DFT results

[r²SCAN] orthorhombic CaZnSi in Pnma: zinc 3d occupation number per atom = 10, Zn 3d-band center vs. E_F (occupied states) = -7.97 eV, silicon 3p occupation number per atom = 4.2, Si 3p-band center vs. E_F (occupied states) = -2.71 eV
[r²SCAN] K5RhO4 in Pmmn: potassium 3p occupation number per atom = 5.9, occupied K 3p band centre relative to the VBM = -14.37 eV, rhodium 4d occupation number per atom = 7.3, occupied Rh 4d band centre relative to the VBM = -3.06 eV, oxygen 2p occupation number per atom = 5.1, occupied O 2p band centre relative to the VBM = -2.44 eV
[r²SCAN] hexagonal ScMn6AlGe5 in P-6m2: germanium 4s occupation number per atom = 1.5, Ge 4s-band center vs. E_F (occupied states) = -8.90 eV, germanium 4p occupation number per atom = 3.1, Ge 4p-band center vs. E_F (occupied states) = -3.49 eV
[r2SCAN+U] triclinic FeVMoO7 in P-1: oxygen 2p occupation number per atom = 4.8, occupied O 2p band centre relative to the VBM = -2.21 eV
[r2SCAN+rVV10] orthorhombic NaTl2PbBr5 in Cmc21: thallium 6s occupation number per atom = 2.0, occupied Tl 6s band centre relative to the VBM = -3.47 eV, thallium 6p occupation number per atom = 0.8, lead 6s occupation number per atom = 2.0, occupied Pb 6s band centre relative to the VBM = -6.59 eV, lead 6p occupation number per atom = 1.4
[r2SCAN+rVV10] rhombohedral CsAg2YBr6 in R3: cesium 5p occupation number per atom = 6.0, occupied Cs 5p band centre relative to the VBM = -7.55 eV, silver 4d occupation number per atom = 9.9, occupied Ag 4d band centre relative to the VBM = -2.38 eV, yttrium 4d occupation number per atom = 1.6, bromine 4p occupation number per atom = 5.5
[r²SCAN] monoclinic Sc8Zr4In in C2/m: scandium 3d occupation number per atom = 1.8, Sc 3d-band center vs. E_F (occupied states) = -0.95 eV, zirconium 4d occupation number per atom = 3.2, Zr 4d-band center vs. E_F (occupied states) = -1.09 eV, indium 5s occupation number per atom = 1.2, In 5s-band center vs. E_F (occupied states) = -5.73 eV
[r²SCAN] Zr3NiPd3As4 in Pm: arsenic 4s occupation number per atom = 1.6, As 4s-band center vs. E_F (occupied states) = -12.02 eV, arsenic 4p occupation number per atom = 3.7, As 4p-band center vs. E_F (occupied states) = -4.11 eV
[r²SCAN] Li4Al3Ge3O12Br sodalite: aluminum 3p occupation number per atom = 0.7, occupied Al 3p band centre relative to the VBM = -3.41 eV, germanium 4s occupation number per atom = 0.5, occupied Ge 4s band centre relative to the VBM = -7.20 eV, germanium 4p occupation number per atom = 1.0, occupied Ge 4p band centre relative to the VBM = -4.18 eV
[r²SCAN] tetragonal Ni5ZnAl2 in I4/mmm: nickel 3d occupation number per atom = 9.0, Ni 3d-band center vs. E_F (occupied states) = -2.01 eV, zinc 3d occupation number per atom = 9.9, Zn 3d-band center vs. E_F (occupied states) = -7.46 eV, aluminum 3p occupation number per atom = 2.5, Al 3p-band center vs. E_F (occupied states) = -4.51 eV
[r²SCAN] tetragonal LaPd2P2 in P4/nmm: lanthanum 5d occupation number per atom = 2.1, La 5d-band center vs. E_F (occupied states) = -3.10 eV, lanthanum 4f occupation number per atom = 0.2, La 4f-band center vs. E_F (occupied states) = -2.16 eV, palladium 4d occupation number per atom = 9.1, Pd 4d-band center vs. E_F (occupied states) = -3.89 eV
[r2SCAN+rVV10] trigonal Nb3Se2S4 in P3m1: niobium 4d occupation number per atom = 4.0, selenium 4p occupation number per atom = 4.3, Se 4p-band center vs. E_F (occupied states) = -2.86 eV, sulfur 3p occupation number per atom = 4.4, S 3p-band center vs. E_F (occupied states) = -3.17 eV